Calculations on rhombohedral CoNiGeSi3 in R3m (-0.8% uniaxial strain along [0001]) with DFT (PBEsol) yield a volume of 13.1 Å^3/atom.
Calculations on In2Al5P3As4 in R3m with hybrid DFT (HSE06) yield a volume of 23.3 Å^3/atom.